Calculated properties

When CaMg2Cu [P4/nmm] is calculated with r²SCAN, the occupation n_3d per Cu atom is 9.9 and the occupied Cu 3d band center relative to the Fermi level is -3.03 eV.
When RbCaBiCl6 [P-31c] is calculated with r2SCAN+rVV10, the formation energy from the elements is -2.0 eV per atom.